Computed values

Calculations on Hf$_{3}$N$_{4}$H$_{2}$ in R$\bar{3}$m, rhombohedral with r²SCAN yield a specific surface energy of the easiest face in its most favourable termination of 0.10 J m-2 and a work function ϕ of the energetically favoured termination of the easiest-to-form crystal face of 1.91 eV.
With r²SCAN, we obtain for V$_{6}$CN in P4$_{2}$nm, tetragonal a net spin moment of 0.00 μB/atom.
Calculations on the (10-1) surface of Y5Ta2O12 in C2/m with r2SCAN+rVV10 yield a vacuum work function of 2.84 eV.
Calculations on the (001) surface of Ti2Nb4N3Cl5F in Cm with r2SCAN+D4 yield a surface energy of 0.10 J m-2.